r²SCAN+U run on Na2CeYO4 (P2/m) finished: volume = 15 Å³/atom
HSE06 run on La2YSb3 (P-3m1) finished: computed band gap with spin-orbit coupling = 0.00 eV
r²SCAN run on SnPO4 (C2/m) finished: electron density of states mass = 0.53 m_e, effective density of conduction states at 300 K = 9.6e+18 per cm³, distance to the next conduction band = 1.11 eV, hole mass = 2.5 m_e, hole density of states mass = 4.4 m_e, effective density of valence states at 300 K = 2.3e+20 per cm³
HSE06 run on NaBiVCl6 (P-31c) finished: computed band gap = 3.1 eV
r²SCAN run on Ag5Zn2In2 (P-1) finished: width of hyperbolic range = 0.00 eV, mean interband ε2 from 800 to 2500 nm = 60
r²SCAN run on MgAg3Zn2 (Cmmm) finished: elastic constant (C44) = 66.6 GPa, elastic constant (C55) = 57.6 GPa, elastic constant (C66) = 13.3 GPa
r²SCAN run on Sc2Ni8P (Amm2) finished: resistivity times mean free path along worst axis = 20.1 ×10⁻¹⁶ Ω m², spin polarisation of current = 16 %
r²SCAN+U run on CaMn(PO4)2 (P-3) finished: mean Bader basin volume (Ca) = 12.7 Å³, mean Bader basin volume (Mn) = 6.5 Å³, mean Bader basin volume (P) = 2.8 Å³, mean Bader basin volume (O) = 13.6 Å³
r²SCAN run on Ca2MnCu3As4 (P-4m2) finished: plasma frequency = 4.52 eV, rms Fermi velocity = 10.5 ×10⁵ m/s, resistivity times mean free path = 27.8 ×10⁻¹⁶ Ω m², lowest plasma frequency = 0.33 eV, highest plasma frequency = 5.53 eV, resistivity times mean free path along best axis = 18.6 ×10⁻¹⁶ Ω m²
r²SCAN+rVV10 run on EuY2Te4 (P2/m) finished: spin polarisation of current = 92 %
r²SCAN run on SrSc2F8 (C2/m) finished: electrons per atom (filled shells, Sc 3d) = 1.0, band centre from the valence band top (filled shells, Sc 3d) = -2.68 eV, electrons per atom (filled shells, F 2p) = 5.6, band centre from the valence band top (filled shells, F 2p) = -1.85 eV
r²SCAN shifted to the HSE06 gap run on ScAlIrO6 (P-31c) finished: computed onset above band gap = 0.05 eV, onset of direct absorption at 10 per μm = 1.85 eV, direct absorption at 589 nm = 30 per μm, efficiency of an ideal solar cell 0.5 μm thick by direct absorption = 26.5 %